Simulation summary

| formula | system | theory | remark | Al 2p3/2 XPS peak position on a binding-energy scale zeroed at the adsorbate-free surface's vacuum level and calibrated with one measured line [eV] |
|---|---|---|---|---|
| hydroxylated alpha-phase Al2O3 (0001) with 15.3 × 10¹⁴ bridging OH groups per cm² | Al atom (in CH3Al; bonded to C, and to 3 O of the surface) of the adsorbed product of the step O-H* + O-AlMe2* → (O)2AlMe* + CH4 (earlier: AlMe3 monomer binds at O-H and loses Me as CH4), coverage 0.73 × 10¹⁴ cm⁻² | HSE06 ΔSCF on r²SCAN+rVV10 geometries | its lab check passed, but had no case like this; its calibration, in a metal, may not carry over; the product may have lower forms | 77.32 |